r2SCAN + one-dimensional multiphonon theory with HSE06 coupling predicts that Al(C) in 4H-SiC in P63mc, hexagonal (C site with quasi-cubic stacking, spin magnetic moments of 1 μB in the +2 charge state and 2 μB in the +1 charge state, with the +1 state in a metastable atomic configuration) (remark: the same atoms are lower as another defect; a lower electronic state was found; the spin is unsure; the carrier changes its orbital on the way; from an extrapolated curve; other routes probably dominate; such values missed their lab check badly, and real capture can be far faster) has a direct nonradiative multiphonon hole capture cross section at T = 300 K, initial charge state +1 of 1.4e-18 cm².